Computed values

When A15 V3Pd is calculated with r2SCAN+D3(BJ)+SOC, the density of states within about 0.2 eV of the Fermi energy is 1.486 states/eV per atom.